[RPBE ΔSCF on r2SCAN+rVV10 geometries] bare Mo(110) surface, C atom (bonded to N and 3 C; one of 2 alike) of intact adsorbed Mo(NtBu)2(NMe2)2, at a coverage of 0.65/nm² (remark: its lab check passed, but had no case like this; at best metastable, as a reacted form is lower): core-level C 1s binding energy (from the Fermi level, calibrated to one measured line) = 286.04 eV
[ωB97X-D3(BJ)] the gas-phase oxidative addition Mo(C6H6)(CO)2 + SiH2Cl2 → Mo(SiH2Cl)(C6H6)Cl(CO)2 (remark: the path may end in a higher isomer of the product): Si-Cl distance (broken bond, in the product) = 4.62 Å, Si-Cl Mayer bond order (broken bond, in the product) = 0.00, Mo-Si distance (new bond in the product) = 2.51 Å, Mo-Si Mayer bond order (new bond in the product) = 0.86, Mo-Cl distance (new bond in the product) = 2.47 Å, Mo-Cl Mayer bond order (new bond in the product) = 0.96
[DFT (r2SCAN)] amorphous In2O3, O atom (of a hydroxyl; neighbours In at 2.21 Å (which has 5 O), In at 2.30 Å (5 O), In at 2.37 Å (6 O); H at 0.988 Å; 0.99 Å from the defect) at interstitial H (charge -1; as a hydroxyl; nearest metals In at 2.3 Å, In at 2.6 Å, In at 2.7 Å, In at 2.9 Å and In at 3.0 Å) (remark: such values missed their lab check; a learned potential made the glass; metals trap two of the electrons, and in HSE06 such forms are almost never as stable as charge +1; includes a lasting rearrangement of the glass): quadrupole coupling C_Q of ¹⁷O = -6.07 MHz, field-gradient asymmetry η = 0.40
[PBEsol ΔSCF on r2SCAN+rVV10 geometries] pristine GaAs(110), C atom (bonded to 2 H, C and Al, and to Ga of the surface) of intact adsorbed AlEt3, at a coverage of 0.74/nm² (remark: not checked against measurements; partly dissociated, with a bond stretched by over 18%): core-level C 1s binding-energy shift (relative to C bonded to 2 H, C and Al in gaseous AlEt3) = -0.34 eV
[rev-vdW-DF2//r2SCAN+rVV10] fluorinated α-Al2O3(0001), θ(F) = 10.2 nm⁻², reaction Al* + 3 F* + CH3COOH(g) → Al vacancy + AlF2(CH3COO)(g) + HF(g) at a top Al atom (originally bonded to 3 F and 3 O), on a reconstructed surface, cell area 1.37 nm² (remark: r2SCAN+rVV10 missed its lab check on which materials etch; the surface has many rebuilt forms, and lower ones may exist): overall reaction energy per atom removed = 3.67 eV
[hybrid DFT (HSE06)] HfO2 [P42/nmc], Y incorporated on the Hf sublattice (Y_Hf) (remark: not checked against measurements): highest stable charge = 1 e, lowest stable charge = -1 e
[ωB97X-D3(BJ)] MoO2I2(g) + CH3CH(CH3)OH(g) → MoO2(CH3CH(CH3)O)I(g) + HI(g): Mo-O distance (new bond in the first product) = 1.84 Å, Mo-O Mayer bond order (new bond in the first product) = 0.97, Hirshfeld charge on the Mo in the first product = 0.86 e, H-I distance (new bond in the second product) = 1.61 Å, H-I Mayer bond order (new bond in the second product) = 0.99
[r2SCAN+rVV10] galena (PbS) [Fm-3m], B on S's site: Bader charge of the B atom (defect charge +3) = 1.14 e, Bader charge of the B atom (defect charge -3) = -1.08 e
[DD-PBE0 on HSE06 geometries] zircon (ZrSiO4), vacancy-F pair (V_O–F_O), charge 0, spin 1/2, about Cs symmetry, nucleus: Zr with 7 O at 2.08 to 2.29 Å and 1 F at 2.09 Å, 4.37 Å from the atom with the most spin (remark: hardly checked against measurements for such a metal; this charge is never the stable one; the orbital term is left out, and may be large; the isotropic part lacks core polarization): axial ⁹¹Zr hyperfine coupling b (A∥ = a + 2b) = -1.16 MHz
[ωB97M-V//ωB97X-D3(BJ)] gas-phase abstraction TiCpCl3 + GeH3 → TiCpCl2 + GeH3Cl: Eckart tunneling factor at the highest transition state (100 °C) = 1.1, Eckart tunneling factor at the highest transition state (200 °C) = 1, Eckart tunneling factor at the highest transition state (300 °C) = 1, Eckart tunneling factor at the highest transition state (400 °C) = 1
[hybrid DFT (HSE06)] a Ga vacancy near the interface of Si3N4 on the polar faces of Al0.25Ga0.75N, 5.8 Å into the Al0.25Ga0.75N from interface 1, the metal face, (0001), of Al0.25Ga0.75N against Si3N4, at a site bonded to 4 N (remark: one site in one model; a metastable level; the defect moves or rebonds away from this site; this method missed its lab check; includes rebonding): vertical level above valence band of Al0.25Ga0.75N (charge +1 to 0) = 2.82 eV, relaxation energy after the vertical transition (charge +1 to 0) = 1.83 eV, mass-weighted displacement ΔQ between the charge states (+1/0) = 10.7 amu^½ Å
[LAK with a full core hole on r2SCAN geometries] a-In–Ga–Zn–O with cation ratio In:Ga:Zn = 2:1:1, O atom (of a hydroxyl; neighbours Zn at 2.06 Å (which has 4 O), In at 2.23 Å (5 O), In at 2.42 Å (6 O); H at 0.978 Å; 0.98 Å from the defect) at interstitial H (charge +1; as a hydroxyl; nearest metals Zn at 2.5 Å, In at 2.7 Å, In at 2.8 Å, In at 3.2 Å and In at 3.2 Å), broadening of 1 eV, energy axis shifted so the ZnO peak matches experiment (remark: such values missed their lab check; a learned potential made the glass): onset of the O K-edge absorption (where the cross-section reaches 0.25 Mb) = 533.26 eV, centroid of the O K-edge absorption (over 528 to 548 eV) = 539.09 eV, peak energy of the O K-edge absorption (the only peak) = 536.7 eV
[optB88-vdW//rev-vdW-DF2] C2H4 adsorbed on the Al/Cu-terminated (101) surface of θ-CuAl2 (remark: the same calculation in rev-vdW-DF2 missed its lab check on binding energies): harmonic free energy of adsorption at 10 Pa (200 °C) = 0.63 eV, harmonic free energy of adsorption at 10 Pa (300 °C) = 0.87 eV, harmonic free energy of adsorption at 10 Pa (400 °C) = 1.12 eV
[RPBE//r2SCAN+rVV10] hydroxylated anatase TiO2(001), with 4.7 terminal OH per nm², reaction O-H* + SiH2Cl2 → O-SiH2Cl* + HCl (first ligand exchange), 1.28 nm² cell (remark: r2SCAN+rVV10 missed its lab check on barriers; a more strongly bound state lies off this path; other bonds change too; the saddle covers only part of the step): activation barrier (from the adsorbed state) = 0.63 eV
[r2SCAN+rVV10] a single Ru adatom at a B step (with a triangular microfacet) of Pd(111) (remark: the adatom is metastable, as it's lower once it enters or rearranges the surface; the slab's magnetism may be an artefact): energy at the step's foot relative to the terrace = -1.086 eV
[hybrid DFT (HSE06)] cubic diamond (C), O-Mg pair (O_C–Mg_C), most favourable atomic arrangement for each defect charge: change in formation energy at a hydrostatic volume change of -1.5% (charge -2, Fermi level at the valence band top) = 548 meV, change in formation energy at a hydrostatic volume change of +1.5% (charge -2, Fermi level at the valence band top) = -542 meV, change in formation energy at -2% biaxial strain in the (001) plane in the most favourable orientation (charge -2, Fermi level at the valence band top) = 422 meV, change in formation energy at +2% biaxial strain in the (001) plane in the most favourable orientation (charge -2, Fermi level at the valence band top) = -2060 meV, change in formation energy at -1% strain under uniaxial stress along [110] in the most favourable orientation (charge -2, Fermi level at the valence band top) = 40 meV, change in formation energy at +1% strain under uniaxial stress along [110] in the most favourable orientation (charge -2, Fermi level at the valence band top) = -600 meV
[PBEsol on HSE06 geometries] low quartz (SiO2), H-S pair (H_i–S_O), charge 0, spin 1/2, about C1 symmetry, nucleus: H with 1 S at 2.21 Å, 3 O at 2.40 to 2.48 Å and 1 Si at 2.53 Å, part of the defect and with the most spin (remark: this charge is never the stable one): isotropic ¹H hyperfine coupling a = 1149 MHz, axial ¹H hyperfine coupling b (A∥ = a + 2b) = -3.15 MHz, net spin on the atom (in its Voronoi cell) = 0.675 electrons
[B3LYP-D4/C-PCM with no outer waters] aqueous [Cd(C2O4)2(H2O)2]²⁻ ion, distorted octahedral, singlet, ligand bound by 4 carboxyl O; ligand, in any protonation state: oxalate: highest harmonic wavenumber = 3832 cm-1
[PBEsol on r2SCAN geometries] Nb2N [P-31m], Ge impurity, Δμi ≤ 0 and vacancy E_f ≥ 0 as the only bounds on the rich limits, no limits from other compounds (remark: not checked against measurements; a lower, disordered structure isn't counted; this route is in doubt): equilibrium activation energy of diffusion as an interstitial, from its most stable site (Nb-rich) = 3.55 eV, equilibrium activation energy of diffusion as an interstitial, from its most stable site (N-rich) = 4.75 eV
[r2SCAN+rVV10] polar orthorhombic (Pca21) HfO2 with Se on 1.56% of the anion sites, mechanically free Hf32O63Se cell, single-domain switching, spacer layers turning polar and polar layers nonpolar: volume per cation site (at the transition state) = 35.45 Å³, theoretical band gap (at the transition state) = 4.12 eV
[DFT (PBEsol)] 2×1-reconstructed (100) face of germanium with each row consisting of identically oriented SH–Ge–Ge–H dimers, band of the S-H stretch of weakly hydrogen-bonded SH bonded to Ge (one mode per cell) at the reacting site after the step S-H* + MoO2Cl2 → S-MoO2Cl* + HCl, A_cell = 1.3 nm² (remark: the product may have lower forms): mean length of the stretching bonds = 1.366 Å
[ωB97M-V/SMD//B3LYP-D4] Si-B bond breaking in the B-doped Si model anion SiF3-BH3⁻ by OH⁻ in aqueous solution, associative attack at 1 molar etchant, with 3 more water molecules included explicitly (remark: this method missed its lab check; in ωB97M-V/SMD it lies below a neighboring minimum, so is no barrier from that side; continuum solvation is poor at so high a charge): Gibbs energy of the fourth transition state relative to the separated reactants (Si-B breaks, 25 °C) = 1.6 kJ/mol
[HSE06 on r2SCAN geometries] amorphous Ga-Zn mixed oxide with a molar Ga-to-Zn ratio of 5:1, Ga atom (bonded to 4 O; 2.14 Å from the defect) at an O vacancy with one H 2.1 Å away (charge -1; as H on metal; the missing O was bonded to 3 Ga; the metals nearest to the vacant site are Ga at 1.5 Å, Ga at 1.6 Å, Ga at 2.1 Å, Ga at 3.2 Å and Zn at 3.3 Å) (remark: such values missed their lab check; a learned potential made the glass; metals trap two of the electrons): quadrupole coupling C_Q of ⁷¹Ga = 28.4 MHz
[BEEF-vdW on rev-vdW-DF2 geometries] clean TiC(100), ordered monolayer of the amine C4H11N (R-NH2 → RNH2*, R = butyl), packing density 3.57 molecules/nm², 1 per supercell (remark: this kind of calculation missed its lab check; such changes were mostly too negative): change in work function on coating = -1.94 eV
[HSE06-D3(BJ)//r2SCAN+rVV10] monolayer WSe2, etch step ClF3(g) → ClF2 (near the surface, with no covalent bond to it) + F (on 1 Se), where the ClF2 is held as an anion (ClF3 breaking its Cl-F bond), 1.51 nm² cell (remark: its k-points omit Γ, so the gap may be too wide): theoretical gap of the thin slab with its surface states (before the step) = 2.17 eV, highest occupied level of the slab (before the step, relative to vacuum) = -5.55 eV, lowest unoccupied level of the slab (before the step, relative to vacuum) = -3.38 eV, theoretical gap of the thin slab with its surface states (with the products adsorbed) = 1.61 eV
[ωB97X-D3(BJ)] gaseous Pd(NH2)(hfac)⁺, doublet, cation of: amido(hexafluoroacetylacetonato)palladium: Pd-N distance = 1.934 Å, shortest Pd-O distance (center to ligand) = 1.934 Å, longest Pd-O distance (center to ligand) = 1.947 Å, smallest N-Pd-O angle = 87 degrees, largest N-Pd-O angle = 178 degrees, O-Pd-O angle = 95 degrees
[r2SCAN on HSE06 geometries] baddeleyite (ZrO2), Ga-C pair (Ga_Zr–C_O), charge 0, spin 1/2, on the O site with 3 Zr at a mean 2.09 Å, about C1 symmetry, nucleus: O with 1 C at 1.43 Å and 3 Zr at 2.17 to 2.30 Å, 1.43 Å from the atom with the most spin (remark: this charge is never the stable one): quadrupole coupling eQVzz/h of ¹⁷O = -6.49 MHz, net spin on the atom (in its Voronoi cell) = 0.091 electrons
[DFT (r2SCAN)] amorphous In-Ga mixed oxide with a molar In-to-Ga ratio of 1:2, O atom (bonded to 2 In and 2 Ga; 3.91 Å from the defect) at interstitial H (charge -1; as a hydroxyl; nearest metals Ga at 2.4 Å, Ga at 2.5 Å, Ga at 2.7 Å, Ga at 2.8 Å and In at 3.2 Å) (remark: such values missed their lab check; a learned potential made the glass; it may ionize in a larger cell; metals trap two of the electrons, and in HSE06 such forms are almost never as stable as charge +1): quadrupole coupling C_Q of ¹⁷O = 2.58 MHz, field-gradient asymmetry η = 0.15
[r2SCAN + T-matrix and Boltzmann transport] GaN, Cu incorporated on the Ga sublattice (Cu_Ga), charge state 0, 2 unpaired spins, defect concentration 1e20 cm⁻³ (remark: this method missed its lab check; leaves out scattering by the defect's spin or reorientation; rough, as its electronic state depends on the k-points): mean phonon-defect scattering rate from the mass change alone (1 THz) = 0.00036 ns⁻¹, mean phonon-defect scattering rate from the mass change alone (1.5 THz) = 0.0019 ns⁻¹, mean phonon-defect scattering rate from the mass change alone (2 THz) = 0.0062 ns⁻¹, mean phonon-defect scattering rate from the mass change alone (3 THz) = 0.038 ns⁻¹, mean phonon-defect scattering rate from the mass change alone (4 THz) = 0.21 ns⁻¹, mean phonon-defect scattering rate from the mass change alone (6 THz) = 1.2 ns⁻¹
[HSE06 on r2SCAN geometries] a-In–Ga–Zn–O with cation ratio In:Ga:Zn = 2:3:1, O atom (of those within 4 Å) whose 1s level changes most at an O vacancy (charge 0) (remark: such values missed their lab check; a learned potential made the glass; some sites may ionize in a larger cell; some sites include a lasting rearrangement of the glass): size of the quadrupole coupling C_Q of ¹⁷O (mean over the 3 sites where it's bonded to 3 In and 1 Zn) = 2.79 MHz, size of the quadrupole coupling C_Q of ¹⁷O (mean over the 5 sites where it's bonded to 1 In and 2 Ga) = 5.30 MHz, size of the quadrupole coupling C_Q of ¹⁷O (mean over the 4 sites where it's bonded to 1 In, 1 Ga and 1 Zn) = 4.22 MHz
[r2SCAN on r2SCAN+rVV10 geometries] bare W(110) surface, Ta atom (in C8H24N4Ta; bonded to 4 N, and to W of the surface) of the adsorbed product of the step Ta(NMe2)5 → Ta(NMe2)4* + NMe2*, at a coverage of 0.88/nm² (remark: the product may have lower forms): Bader charge of Ta (ground state) = 1.95 e, Bader charge of Ta (with the core hole, counting its charge) = 1.43 e, adsorbate's gain of Bader electrons with the core hole (which overstates the charge transfer) = 1.23
[PBEsol on HSE06 geometries] wurtzite AlN [P63mc], Pt on Al's site, charge +1, spin 1, about C3v symmetry, nucleus: N with 4 Al at 1.87 to 1.90 Å, 4.79 Å from the atom with the most spin, mean of 6 alike: isotropic ¹⁴N hyperfine coupling a = 1.16 MHz, axial ¹⁴N hyperfine coupling b (A∥ = a + 2b) = 0.60 MHz, quadrupole coupling eQVzz/h of ¹⁴N = -0.09 MHz, net spin on the atom (in its Voronoi cell) = 0.021 electrons